| compound | space group | case | method | remark | result |
|---|---|---|---|---|---|
| Zr5Ge3 | P63/mcm | Ga substituting for Ge, 16.7% Ga | DFT (LDA) | - | average DOS within approximately ±0.4 eV of the Fermi level 0.516 states/eV per atom |
| ordered Sn₀.₅Ge₀.₅Se₂ | P2/m | - | DFT (LDA) | doubtful: it includes the strain energy of another functional's geometry | formation energy -0.2 eV/atom |
| ordered Al₀.₅Ga₀.₅Sb₀.₂₅As₀.₇₅ | Cmm2 | - | GFN1-xTB (tight binding) | - | aggregate compressional wave velocity VP 4.393 km s⁻¹; transverse elastic wave velocity in the polycrystal 2.198 km s⁻¹; Debye temperature from elastic wave velocities 254.8 K |
| (001)-oriented CoReSi₂ surface | P2₁ | slab thickness = 4.7 Å | DFT-PBEsol | - | specific surface energy 2.8 J/m² |
| HfGe₃O₈ | Cmmm | substitutional N on the O site (NO) (site 1 of 3), x_N = 6.25% | HSE06@PBE | - | calculated largest gap near EF 3.467 eV; calculated energy gap between occupied and unoccupied states 3.467 eV; net spin magnetic moment per cell 1 Bohr magnetons; highest spin magnetic moment among all atomic sites 0.323 Bohr magnetons |
| ordered Sc₂S₁.₅Se₁.₅ | - | substitutional Pb on the Sc site (PbSc) (next to 4 S and 2 Se) in a sheet, 1 out of 8 | RPBE | doubtful | E_vac − EF 5.8 eV |
| Al₇Co | P-1 | substitutional Ni on the Co site (NiCo), 1 out of 4 | PET-OMat-S (machine-learned potential) | - | substitution energy E_sub -0.2 eV |
| SrBaNF | R3m | - | DFT-PBEsol | - | K0 55 GPa |
| Ga₃PAsSb | Cm | - | PET-MAD-S 1.6 (machine-learned potential) | - | V/N 24 Å^3/atom |
| Pb₃SnO₄ | - | atomically thin sheet | DFT-PBE | doubtful | ionisation energy 5.0 eV |
| ordered Sn₁.₅Ge₁.₅N₄ | R-3m | neutral interstitial Li atom (Liᵢ), 28-atom simulation cell, with respect to the elemental phases | TPSS | doubtful: it includes the strain energy of another functional's geometry | formation enthalpy 1.0 eV |
| ordered Hf₀.₂Zr₀.₈N | Immm | - | PET-MAD-S 1.6 (machine-learned potential) | - | V/N 12 Å^3/atom |
| Ag₂Mg | Cmcm | - | WC | - | calculated Eg 0.0 eV |
| (001)-oriented B20 NiSi surface | P2₁3 | slab thickness = 4.5 Å | CHGNet 0.3.0 (machine-learned potential) | - | specific surface energy 0.7 J/m² |
| rock-salt NaF | - | neutral interstitial Li atom (Liᵢ), 32-atom supercell, F-rich conditions | DFT (LDA) | doubtful: it includes the strain energy of another functional's geometry | formation enthalpy 1.5 eV |
| Pb2HfTiO6 | I4mm | - | PET-OMat-S (machine-learned potential) | - | V/N 14 Å^3/atom |